First-principles data

According to r2SCAN meta-GGA, monoclinic Y2ScCrS6 (P21/c) has an electron effective mass for density of states calculations of 3.8 m0, a CB effective density of states at room temperature of 1.8e+20 per cm³, a separation between the lowest conduction band and the next one of the same spin of 0.00 eV, a hole effective mass m_h* of 0.76 m0, a m_dh* of 1.1 m0 and a valence-band effective DOS at room temperature of 3e+19 per cm³.
According to r2SCAN+rVV10, tetragonal RbSb4F13 (I4/m) has an electron effective mass for density of states calculations of 2.7 m0, a CB effective density of states at room temperature of 1.1e+20 per cm³, an energy of the next conduction band above the lowest one of 0.29 eV, a hole effective mass m_h* of 9.0 m0, a m_dh* of 9.8 m0 and a valence-band effective DOS at room temperature of 7.7e+20 per cm³.
At the r2SCAN meta-GGA level, monoclinic In2Ti2O7 (C2/m) shows an electron effective mass for density of states calculations of 2.7 m0, a CB effective density of states at room temperature of 1.1e+20 per cm³, an energy of the next conduction band above the lowest one of 0.34 eV, a hole effective mass m_h* of 2.5 m0, a m_dh* of 6.5 m0 and a valence-band effective DOS at room temperature of 4.2e+20 per cm³.
According to r2SCAN meta-GGA, cubic Fr2HoAgF6 (Fm-3m) has an electron effective mass for density of states calculations of 0.46 m0, a CB effective density of states at room temperature of 7.7e+18 per cm³, an energy of the next conduction band above the lowest one of 2.80 eV, a hole effective mass m_h* of 3.9 m0, a m_dh* of 20 m0 and a valence-band effective DOS at room temperature of 2.3e+21 per cm³.
At the r2SCAN meta-GGA level, orthorhombic Ca3BiO3Cl3 (Pnma) shows an electron effective mass for density of states calculations of 11 m0, a CB effective density of states at room temperature of 9.3e+20 per cm³, an energy of the next conduction band above the lowest one of 0.00 eV, a hole effective mass m_h* of 7.4 m0, a m_dh* of 7.2 m0 and a valence-band effective DOS at room temperature of 4.8e+20 per cm³.
According to r2SCAN+rVV10, Na2SmBiSe4 (P2/m) has an electron effective mass for density of states calculations of 0.50 m0, a CB effective density of states at room temperature of 8.8e+18 per cm³, an energy of the next conduction band above the lowest one of 0.55 eV, a hole effective mass m_h* of 0.50 m0, a m_dh* of 0.64 m0 and a valence-band effective DOS at room temperature of 1.3e+19 per cm³.
At the r2SCAN meta-GGA level, monoclinic La2TeO5 (P21/c) shows an electron effective mass for density of states calculations of 2.9 m0, a CB effective density of states at room temperature of 1.3e+20 per cm³, an energy of the next conduction band above the lowest one of 0.00 eV, a hole effective mass m_h* of 2.5 m0, a m_dh* of 5.5 m0 and a valence-band effective DOS at room temperature of 3.3e+20 per cm³.
At the r2SCAN meta-GGA level, monoclinic HgGaPaO5 (C2/c) shows an electron effective mass for density of states calculations of 0.94 m0, a CB effective density of states at room temperature of 2.3e+19 per cm³, an energy of the next conduction band above the lowest one of 0.68 eV, a hole effective mass m_h* of 2.3 m0, a m_dh* of 9.3 m0 and a valence-band effective DOS at room temperature of 7.1e+20 per cm³.